Within harmonic transition-state theory on optB88-vdW//rev-vdW-DF2, the reaction cyclo[C(CH3)(O)CHCHCHCHCH]* → CH3C(O)CHCHCHCHCH* on Mo(110) (remark: the same calculation in rev-vdW-DF2 missed its lab check on barriers) is found to have a log10 k_fwd (s⁻¹) at 200 °C of 8.1, a log10 k_fwd (s⁻¹) at 300 °C of 9.0, a log10 k_fwd (s⁻¹) at 400 °C of 9.6 and a log10 of the reverse rate constant in s⁻¹ at 300 °C of 4.4. Within r2SCAN+rVV10, wurtzite AlN with 2.08% of the anions replaced by P (fully relaxed Al₄₈PN₄₇ supercell) is found to have a mean Z*_⊥(Al), perpendicular to c of 2.53 e, a mean Z*_∥(Al), parallel to c of 2.70 e, a mean Z*_⊥(N), perpendicular to c of -2.55 e, a mean Z*_∥(N), parallel to c of -2.71 e, a mean Z*_⊥(P), perpendicular to c of -1.64 e and a mean Z*_∥(P), parallel to c of -1.94 e. Within PBEsol on HSE06 geometries, the Ni interstitial in monoclinic hafnium dioxide (P2₁/c) (charge +3, spin 1/2, about C1 symmetry, nucleus: Ni with 4 O at 1.83 Å and 2 Hf at 2.56 to 2.61 Å, part of the defect and with the most spin) is found to have a Voronoi spin population of the atom of 0.642 electrons. An In atom (neighbours O at 2.08, 2.15, 2.18, 2.20, 2.26 and 2.31 Å; nearest metal Zn at 3.03 Å; 4.94 Å from the defect) at an O vacancy (charge +1; the missing O was bonded to 4 In; nearest metals In at 2.0 Å, In at 2.3 Å, In at 2.4 Å, In at 2.8 Å and Zn at 3.7 Å) in amorphous In-Zn oxide (In:Zn = 2:1) was studied in HSE06 on r2SCAN geometries (remark: a learned potential made the glass; the structure isn't a minimum in HSE06; it may ionize in a larger cell; this form is never the stable one in HSE06), where its site-projected s spin magnetisation (PAW sphere) equals 0.002 electrons, its n_p↑ − n_p↓ within the atomic PAW sphere equals 0.000 electrons and its spin-up minus spin-down d occupation in the atom's PAW sphere equals 0.000 electrons. The reaction pyridine → C5H4N* + H* (by C-H scission) on clean TiSi₂(001) with the C54 structure (cell footprint 1.57 nm²) was studied in RPBE//r2SCAN+rVV10 (remark: not checked against measurements; other bonds change too; the slab has a lower form), where its ΔE_rxn (separated reactants → adsorbed products) equals -0.50 eV. Within transition-state theory on optB88-vdW//r2SCAN+rVV10, tricarbonyl(trimethylenemethane)ruthenium adsorbed on a full inhibitor layer of (dimethylamino)dimethyl(3,3,3-trifluoropropyl)silane (bound by SiMe2(C2H4CF3)(NMe2) + H* → SiC5H10F3* + C2H7N; 0.7 per nm²) on methylated a-SiO₂ (SiOCH model) with 2.8 Si-CH₃ and 1.4 OH per nm² (cell footprint 1.45 nm²) (remark: not checked against measurements; one patch of a glass that a learned potential made; the slab may have a lower form; with estimated vibrations) is found to have an Arrhenius E_a for molecular desorption at 250 °C of 0.67 eV, a log10 of the molecular desorption rate constant in s⁻¹ at 150 °C of 9.6, a log10 of the molecular desorption rate constant in s⁻¹ at 250 °C of 11.1 and a log10 of the molecular desorption rate constant in s⁻¹ at 350 °C of 12.1. Within r2SCAN, O_Sb at the ISF on the (111) plane in gallium(III) antimonide (F4̄3m) (q = +1) is found to have an oxygen Bader net charge at the nearest site to the fault plane of -1.28 e, a distance between oxygen and its closest atom, for O on the site nearest the fault plane of 2.012 angstrom, an oxygen Bader net charge away from the fault (bulk-like site) of -1.28 e and a nearest-neighbor distance of O far from the fault of 2.015 angstrom. Within r2SCAN+rVV10, ZrO₂, tetragonal, S.G. P42/nmc, 6.25% of cation sites occupied by Ti (+1% biaxial strain relative to the polar phase's (111) plane, lowest-energy orientation for this phase, one Zr₃₀Ti₂O₆₄ SQS cell) (remark: not checked against measurements) is found to have a tr(ε_∞)/3 of 5.14. Within LC-ωPBE-D3(BJ)/SMD//B3LYP-D4, the aqueous-phase reaction of the HF₂⁻ anion with the cyclic silicon nitride cluster Si(NH₂)₂NH(SiH₂NH)₂ that breaks the Si–N bond of Si(NH₂)₂-NH (3 added explicit waters, c(etchant) = 1 mol/L, along the associative path) (remark: this method missed its lab check; the change with temperature is unreliable; ωB97M-V's Si-N barriers are far below those from measured etch rates) is found to have a log10 of the pseudo-first-order Eyring rate constant per bond in s⁻¹ at 80 °C and 1 mol/L etchant of 4.5. An O atom (bonded to 1 In, 1 Ga and 2 Zn; to 2 In, 1 Ga and 1 Zn without the defect; 3.74 Å from the defect) at interstitial H (charge -1; as a hydroxyl; nearest metals Ga at 2.5 Å, Zn at 2.6 Å, Zn at 2.7 Å, In at 2.7 Å and Zn at 2.8 Å) in a-InGaZnO₄ (cooling rate 270 K/ps) was studied in r2SCAN (remark: such values missed their lab check; a learned potential made the glass; it may ionize in a larger cell; metals trap two of the electrons, and in HSE06 such forms are almost never as stable as charge +1; includes a lasting rearrangement of the glass), where its oxygen-17 quadrupolar coupling C_Q equals -2.97 MHz and its asymmetry η_Q of the quadrupole coupling tensor equals 0.85. Within HSE06-D3(BJ)//r2SCAN+rVV10, an inhibitor layer of butanal (bound by butanal + H* → C4H9O*) on β-Si₃N₄(0001) surface terminated with 6.0 OH nm⁻² and 6.0 NH nm⁻² (cell footprint 1.50 nm²) (remark: r2SCAN+rVV10 missed its lab check on layers' densities and losses; the slab has a lower form; this layer may not form) is found to have a differential adsorption reaction energy per molecule, 0 → 0.7 molecules/nm² (negative = exothermic) of -0.92 eV, a differential adsorption reaction energy per molecule, 0.7 → 1.3 molecules/nm² (negative = exothermic) of -0.93 eV, a differential adsorption reaction energy per molecule, 1.3 → 2 molecules/nm² (negative = exothermic) of -0.95 eV, a differential adsorption reaction energy per molecule, 2 → 2.7 molecules/nm² (negative = exothermic) of -0.69 eV, a differential adsorption reaction energy per molecule, 2.7 → 3.3 molecules/nm² (negative = exothermic) of -0.61 eV and a differential adsorption reaction energy per molecule, 3.3 → 4 molecules/nm² (negative = exothermic) of -0.51 eV. the aqueous conversion of [MoO2(H2PO4)2(OH)(H2O)]⁻ (distorted octahedral, singlet, ligand bound by 2 phosphoryl O, protonated at phosphoryl O ×4) to [MoO2(HPO4)(H2PO4)(H2O)]⁻ (octahedral, singlet, ligand bound by 3 phosphoryl O, protonated at phosphoryl O ×3) (balanced by liquid water; ligand, in any protonation state: phosphate) was studied in PBE0-D3(BJ)/SMD//B3LYP-D4 with no outer waters (remark: not checked against measurements), where its standard ΔG at 25 °C equals -6.0 kJ mol⁻¹. Within HSE06, O/2H-WS₂ (adatom on a free-standing monolayer, ε_xx = ε_yy = +2%) (remark: such sites, shapes and spins missed their lab check) is found to have a spin magnetic moment per supercell, charge state 0 of 0.0 Bohr magnetons, an O–S bond length to the nearest neighbor (q = 0) of 1.47 angstrom, a height of the O atom above the outermost atomic plane (q = 0) of 1.36 angstrom and a net Bader charge of O in the 0 charge state of -1.27 e. the aqueous etch step in which H2O breaks the Si-O bond of SiH(OH)₂-OSiH₃ (a cluster representing HSQ) (microsolvated by 3 additional waters, in pure water, associative channel) was studied in ωB97M-V/SMD//B3LYP-D4 (remark: this method missed its lab check), where its E_elec(RC) rel. to isolated reactants equals -39.5 kJ mol⁻¹, its ΔE_elec of TS1 (Si–O formation, 2 H transfers) vs. separated reactants equals 25.8 kJ mol⁻¹, its electronic energy of the adduct intermediate relative to the separated reactants equals 21.1 kJ mol⁻¹, its E_elec(TS2, Si–O breaking and H transfer) − E_elec(separated reactants) equals 22.6 kJ mol⁻¹ and its ΔE_elec of the product complex vs. separated reactants equals -26.9 kJ mol⁻¹. Os₄LaAs₁₂ (Im3̄) (relaxed using the r2SCAN functional) was studied in r2SCAN + spin-orbit coupling + Boltzmann transport with a constant mean free path (remark: not checked against measurements), where its orbital MR (B ⊥ I, Bλ = 100 T nm, three-axis average) equals 1.1 %, its orbital MR (B ⊥ I, Bλ = 1000 T nm, three-axis average) equals 35 %, its longitudinal orbital magnetoresistance Δρ/ρ at Bℓ = 100 T nm, averaged over three axes equals 0.42 % and its longitudinal orbital magnetoresistance Δρ/ρ at Bℓ = 1000 T nm, averaged over three axes equals 11 %. Within rev-vdW-DF2//r2SCAN+rVV10, the GeCl₄ adsorption complex on OH-covered amorphous Al₂O₃, with 7.2 OH groups/nm² (molecular adsorption, coverage 0.90 nm⁻²) (remark: not checked against measurements; one small patch, and a learned potential made the glass; the surface is metastable, as it has a lower form; a bond of the surface opens) is found to have an adsorption energy (negative if bound) of -0.71 eV. Within scalar-relativistic r2SCAN, the Zn + Hg system (two neutral atoms in free space) (in the lowest electronic state located) is found to have an energy of the next electron configuration found above the lowest at 1.5 Å separation of 0.48 eV and an energy of the next electron configuration found above the lowest at 1.6 Å separation of 0.75 eV. wurtzite ZnO with Be on 25% of the cation sites (stress-free, one quasi-random Zn36Be12O48 cell, single domain) was studied in r2SCAN (remark: the same calculation in r2SCAN+rVV10 missed its lab check), where its piezoelectric coefficient d31 equals -3.8 pm/V and its piezoelectric coefficient d15 equals -7.8 pm/V. An ordered monolayer of the thiol C8H18S (R-SH → RS* + H*, R = octyl, H* on a surface anion) on bare rutile SnO2(110) (2.33 molecules/nm², 1 per cell) was studied in rev-vdW-DF2 (remark: this kind of calculation missed its lab check; sensitive to the slab's thickness; such tilts were far too large), where its chain tilt angle from the surface normal equals 64 degrees. Within scalar-relativistic r2SCAN, an isolated pair of neutral Ga and Te atoms (lowest electronic state found, spin-unrestricted) is found to have a difference between the numbers of majority- and minority-spin electrons at 0.3 Å of 1, a difference between the numbers of majority- and minority-spin electrons at 0.35 Å of 1, a difference between the numbers of majority- and minority-spin electrons at 0.45 Å of 3, a difference between the numbers of majority- and minority-spin electrons at 0.5 Å of 3, a difference between the numbers of majority- and minority-spin electrons at 0.6 Å of 1 and a difference between the numbers of majority- and minority-spin electrons at 0.7 Å of 1. Within scalar-relativistic r2SCAN, the Na + Bi system (two neutral atoms in free space) (ΔE = E_pair − ΣE_atom, lowest electronic state identified) (remark: not checked against measurements) is found to have an interaction energy ΔE_int at 0.25 Å of 8712.8 eV, an interaction energy ΔE_int at 0.3 Å of 5612.2 eV, an interaction energy ΔE_int at 0.35 Å of 3798.0 eV, an interaction energy ΔE_int at 0.4 Å of 2665.8 eV, an interaction energy ΔE_int at 0.45 Å of 1914.4 eV and an interaction energy ΔE_int at 0.5 Å of 1398.0 eV. The complex formed by a missing C atom and P substituting for Si in 4H-carborundum (4H polytype, charge 0, spin 1/2, on the quasi-cubic site of C and the quasi-cubic site of Si, about Cs symmetry, nucleus: Si with 3 C at 1.89 to 1.98 Å, 3.01 Å from the atom with the most spin, mean of 2 alike) was studied in HSE06 (remark: the isotropic part lacks core polarization), where its ²⁹Si isotropic hyperfine coupling constant equals -44.2 MHz and its axial spin-dipolar term b of the ²⁹Si A-tensor (A∥ = a_iso + 2b) equals -7.94 MHz. Within HSE06 ΔSCF on r2SCAN+rVV10 geometries, a surface Zr atom (bonded to 6 O, and to Cl of the adsorbate; 1.7 Å below the adsorbate-free surface's top heavy atom) beside reacted HCl (split into Cl (on Zr) and H (on O)) on monoclinic ZrO₂(1̄11) hydroxylated to 4.5 bridged OH groups/nm² (adsorbate coverage of 0.75 per nm²) (remark: its lab check passed, but had no case like this; other products may be lower; less sure for a transition metal in a compound) is found to have a ΔE_B(Zr 3d5/2) relative to the substrate line of 0.13 eV. a freestanding anatase (I41/amd) TiO₂ (110) slab with 12 cation layers (zero adsorbate coverage) was studied in one-shot HSE06 on r2SCAN+rVV10 orbitals and geometries (remark: this method missed its lab check; the k-mesh can miss a band edge), where its mean bulk-based ionization potential (IP) of the top and bottom surfaces equals 7.99 eV. the aqueous cleavage of the Si-C bond of Si(OH)3-CH2OH (a cluster model of a low-k film, as made or after a plasma) by acid hydrolysis with H3O⁺ (3 added explicit waters, c(etchant) = 1 mol/L, associative path instead of the lowest path located) was studied in LC-ωPBE-D3(BJ)/SMD//B3LYP-D4 (remark: this method missed its lab check; probably too high, as the hydronium must stay beside the bond), where its Gibbs free energy of activation ΔG‡ at 25 °C for the greatest climb from the reactants or any previously reached minimum equals 209.0 kJ mol⁻¹. Within RPBE, a lone Cu ad-atom on Co(101̄0) (remark: the same calculation in r2SCAN+rVV10 missed its lab check on barriers) is found to have a ΔE_hop, easy direction of 0.108 eV, a surface migration energy by the hopping mechanism, second easiest direction of 0.679 eV and a surface exchange barrier of 1.223 eV. Within PBE0-D3(BJ)//ωB97X-D3(BJ), the gas-phase ion-pair formation e⁻ + ZnMe(O2CH) → ZnMe⁺ + O2CH⁻ + e⁻ (remark: not checked against measurements) is found to have a 0 K thermochemical limit for the reaction of 8.39 eV. Within rev-vdW-DF2, the reaction CH3C(CH3)N* + O* → CH3C(CH2)N* + OH* on Ni(111) is found to have a length of the breaking C-H bond in the transition state of 1.48 angstrom, a H-O bond length in the transition state (forming bond) of 1.17 angstrom, an imaginary frequency of the transition state (magnitude, rigid slab) of 1215 cm-1, a net atomic Bader charges summed over the adsorbate in the transition state of -1.19 e and a zero-point vibrational energy correction to the forward reaction barrier of -0.15 eV. MoO₂Cl₂ adsorbed on OH/H₂O-terminated GaN(0001), 3 OH and 1 H₂O per 4 top Ga atoms (molecular adsorption, coverage 0.95 nm⁻²) was studied in ωB97M-V//r2SCAN+rVV10 (remark: not checked against measurements; the slab has an unscreened polarization field; the surface is metastable, as it has a lower form; a bond of the surface opens), where its adsorption energy (negative if bound) equals -1.20 eV. Within HISS, a regular Al-O bond near the interface of Al2O3 on GaN(0001) (1.6 Å into the amorphous Al2O3 from interface 1, the Ga face, (0001), of GaN against Al2O3, total charge 0, reaction: Al-O + H2O → Al-OH + H-O) (remark: one path at one site in one model; the bonds that change differ from those named; not checked against measurements) is found to have a formation energy of the initial state from the neutral site and gas-phase H₂O of 0.25 eV and an E_FS relative to neutral site + H₂O(g) of 0.74 eV. Ru₂YSi₂ (I4/mmm) (relaxed using the r2SCAN functional) was studied in HSE06 + Boltzmann transport with a constant relaxation time (remark: the same calculation in r2SCAN missed its lab check on Hall coefficients for a constant mean free path), where its normal Hall coefficient at 295 K (low field along a, negative for n-type conduction) equals 2.59 ×10⁻¹⁰ m³/C, its low-field ordinary Hall coeff. (295 K, B ∥ c, n-type negative) equals 0.189 ×10⁻¹⁰ m³/C and its ordinary ⟨R_H⟩ (295 K, B → 0, orientation average) equals 1.79 ×10⁻¹⁰ m³/C. Within PBEsol ΔSCF on r2SCAN geometries, Sb substituting for La in hexagonal lanthanum(III) oxide (charge -2, on the O site with 4 La at 2.37 to 2.45 Å, atom: Sb with 3 O at 2.17 to 2.30 Å, part of the defect) (remark: such values missed their lab check, which had only other elements) is found to have a Sb 3d XPS chemical shift vs. Sb on the La site (q = +2) of -1.95 eV.